Calculated properties

PET-MAD-S 1.6 (machine-learned potential) gives titanium zirconium molybdenum carbide (Ti2ZrMoC4) (space group C2/m, No. 12) (under biaxial strain of -1% in the (001) plane) a total energy per atom referenced to zero strain of 3.702 meV per atom and an avg. in-plane stress (+ = tension) of -5.535 GPa. DFT (PBEsol) predicts that silver copper indium selenide (AgCuIn2Se4) (space group Ama2, No. 40) has an energy relative to the ordered I-4 structure of 39.06 meV per atom. DFT-LDA gives Heusler AlTiZr2 (remark: not the ground state) a total magnetic moment per atom of 0.3 Bohr magnetons per atom. r2SCAN meta-GGA gives GaInN2 (space group P3m1) a density of 6.532 g cm⁻³, a mean distance to the closest neighbouring atom of 1.998 angstrom, an a of 3.365 angstrom, a unit-cell edge length c of 5.510 angstrom and an In-site bond length averaged over the 4 nearest neighbours of 2.125 angstrom.